First-principles data

formula	space group	case	experiment	functional	remark	result
EuGe2-type CaSi2	P-3m1, No. 164	-	-	PBE	doubtful: differences from other cells or methods may come from unequal k-meshes, smearings or other settings	frequency of the lowest Γ-point optical mode (negative values denote imaginary frequencies) 173.8 cm-1
Ru4GeSi3	R3, No. 146	-	-	PET-OMAD-S (machine-learned potential)	-	frequency of the lowest Γ-point optical mode (negative values denote imaginary frequencies) 133.1 cm-1
TaTiMo2	Cmm2	-	-	PBEsol	-	frequency of the lowest Γ-point optical mode (negative values denote imaginary frequencies) 90.30 cm-1
In2PAs	Pmn2_1, No. 31	-	-	LDA	-	frequency of the lowest Γ-point optical mode (negative values denote imaginary frequencies) 50.54 cm-1
Nb3TaC4	Pmm2, No. 25	-	-	PET-MAD-S 1.6 (machine-learned potential)	-	frequency of the lowest Γ-point optical mode (negative values denote imaginary frequencies) 102.4 cm-1
CdO	F-43m	+1.5% biaxial strain in the (001) plane	-	LDA	-	frequency of the lowest Γ-point optical mode (negative values denote imaginary frequencies) 336.0 cm-1
SnTiSr2O6	I4/m, No. 87	-1.6% uniaxial strain along [100]	-	MACE-MPA-0 (machine-learned potential)	-	frequency of the lowest Γ-point optical mode (negative values denote imaginary frequencies) -40.95 cm-1
wurtzite AlAs	-	-	AlAs (zincblende, F-43m): electronic permittivity = 8.16	PBE+D3(BJ)	-	frequency of the lowest Γ-point optical mode (negative values denote imaginary frequencies) 67.09 cm-1; mean electronic dielectric constant ε∞ 9.329
anatase TiO2	I4_1/amd, No. 141	-3% biaxial strain in the (100) plane, other dimensions held	-	r2SCAN	-	frequency of the lowest Γ-point optical mode (negative values denote imaginary frequencies) 118.1 cm-1
AlYB2N4	Pm, No. 6	-	-	PET-OMat-S (machine-learned potential)	-	frequency of the lowest Γ-point optical mode (negative values denote imaginary frequencies) 67.79 cm-1
Sn2Ag3Pd3	Pmm2, No. 25	-	-	PET-OMat-S (machine-learned potential)	-	frequency of the lowest Γ-point optical mode (negative values denote imaginary frequencies) 51.70 cm-1
CrHfN2	P3m1, No. 156	-	-	PET-OMat-S (machine-learned potential)	-	frequency of the lowest Γ-point optical mode (negative values denote imaginary frequencies) 121.5 cm-1
Li2NaF3	Immm, No. 71	at 6 GPa	-	PBEsol	-	frequency of the lowest Γ-point optical mode (negative values denote imaginary frequencies) 87.20 cm-1; mean electronic dielectric constant ε∞ 2.031
Bi2Sr3O8	R-3m, No. 166	-	-	PET-MAD-S 1.6 (machine-learned potential)	-	frequency of the lowest Γ-point optical mode (negative values denote imaginary frequencies) -113.2 cm-1
ZnSiSe3	R3c, No. 161	-	-	MACE-MPA-0 (machine-learned potential)	-	frequency of the lowest Γ-point optical mode (negative values denote imaginary frequencies) -30.87 cm-1
SnAl2BaO6	R32, No. 155	-	-	SevenNet-l3i5+D3(BJ) (machine-learned potential)	-	frequency of the lowest Γ-point optical mode (negative values denote imaginary frequencies) -223.5 cm-1
GaSe	-	sheet, +2% biaxial strain in its plane	-	MACE-MPA-0 (machine-learned potential)	-	frequency of the lowest Γ-point optical mode (negative values denote imaginary frequencies) 54.20 cm-1
NiZr2	I4/mcm, No. 140	-	-	EAM (force field)	-	frequency of the lowest Γ-point optical mode (negative values denote imaginary frequencies) 93.86 cm-1
Cr4MgS6	R-3, No. 148	-	-	PET-OMat-S (machine-learned potential)	-	frequency of the lowest Γ-point optical mode (negative values denote imaginary frequencies) 157.0 cm-1
ZrGe2SiO8	Cmm2, No. 35	-	-	rigid-ion Morse (force field)	-	frequency of the lowest Γ-point optical mode (negative values denote imaginary frequencies) 74.89 cm-1
Na6CSe	P-6m2, No. 187	-	-	PET-MAD-S 1.6 (machine-learned potential)	-	frequency of the lowest Γ-point optical mode (negative values denote imaginary frequencies) -134.7 cm-1
V2MnCoAs2	R3m	-	-	PBE	-	frequency of the lowest Γ-point optical mode (negative values denote imaginary frequencies) 142.4 cm-1
TaSbS5	I4mm, No. 107	-	-	SevenNet-l3i5 (machine-learned potential)	-	frequency of the lowest Γ-point optical mode (negative values denote imaginary frequencies) -75.70 cm-1
BaO	P6_3/mmc, No. 194	-	BaO (Fm-3m): electronic permittivity = 3.9 (from n squared), refractive index = 1.98 (at 589.3 nm, 293 K)	PBE	-	frequency of the lowest Γ-point optical mode (negative values denote imaginary frequencies) 76.25 cm-1; mean electronic dielectric constant ε∞ 3.643; orientationally averaged refractive index in the long-wavelength limit 1.909; birefringence n∥ − n⊥ relative to the optic axis -0.002